crystal & symmetry & theory & atomic volume [Å3/atom] \\
\hline
ZnLa2Si2 & P63/mmc & DFT-r2SCAN & 25.7 \\